Simulation summary

kesterite Cu2GeS4Zn in I-4, #82, temperature: 300, doping: 20 by scattering in proportion to the density of states in r2SCAN with spin-orbit coupling -> Seebeck coefficient with 10²⁰ electrons per cm³ at 300 K, with scattering in proportion to the density of states 3 μV/K, Seebeck coefficient with 10²⁰ holes per cm³ at 300 K, with scattering in proportion to the density of states 98 μV/K
TlCuSb2Te4 in Cmc21, temperature: 300, doping: 20 by scattering in proportion to the density of states in r2SCAN with spin-orbit coupling -> Seebeck coefficient with 10²⁰ electrons per cm³ at 300 K, with scattering in proportion to the density of states -30 μV/K, Seebeck coefficient with 10²⁰ holes per cm³ at 300 K, with scattering in proportion to the density of states 72 μV/K
Sb2Te2Se in R3m, temperature: 300, doping: 20 by scattering in proportion to the density of states in r2SCAN with spin-orbit coupling -> Seebeck coefficient with 10²⁰ electrons per cm³ at 300 K, with scattering in proportion to the density of states -26 μV/K, Seebeck coefficient with 10²⁰ holes per cm³ at 300 K, with scattering in proportion to the density of states 26 μV/K
CaLiSb in Pnma, #62, temperature: 300, doping: 20 by scattering in proportion to the density of states in r2SCAN with spin-orbit coupling -> Seebeck coefficient with 10²⁰ electrons per cm³ at 300 K, with scattering in proportion to the density of states -92 μV/K, Seebeck coefficient with 10²⁰ holes per cm³ at 300 K, with scattering in proportion to the density of states 17 μV/K